First-principles data

Q: What does AM05 give for orthorhombic Mg3Y6Al2In in Immm, orthorhombic (remark: doubtful: it includes the strain energy of another functional's geometry)?
A: The energy of mixing from MgY2Al and MgY2In in the Fm-3m structure is -1.099 meV/atom.

Q: What does LDA give for cubic MgIrAgIn in F-43m, cubic?
A: The formation energy is -0.22 eV per atom.

Q: What does PBEsol give for cubic Sn7C in P-43m, cubic ([001]–[110] shear strain: +3%)?
A: The lowest optical phonon at the zone centre (negative if imaginary) is 34.62 cm⁻¹.

Task: estimate the r2SCAN result for monoclinic ZnAl2SeS3 in Cm, monoclinic.
Answer: density 3.263 g/cm³, mean distance to the nearest neighbour 2.300 Å, lattice constant a 7.378 Å, lattice constant b 7.459 Å, lattice constant c 5.448 Å and β of the conventional cell 91.05 °

Task: estimate the r2SCAN+D3(BJ) result for cubic Mg2HgPb in Fm-3m, cubic.
Answer: volume 22.6 Å³ per atom

Q: What does r2SCAN give for orthorhombic Rb2Cu2SSe in Amm2, orthorhombic (remark: doubtful)?
A: The hole mass (harmonic mean over directions) is 0.630 m_e.

Q: What does r2SCAN give for AgCu2 in Immm (remark: doubtful: it relaxed to a cell whose proportions differ from the given one's by over 8%)?
A: The formation energy is 0.11 eV per atom.

Q: What does GW (G₀W₀@PBE) give for trigonal MgCdSSe in P3m1, trigonal?
A: The calculated band gap is 2.89 eV.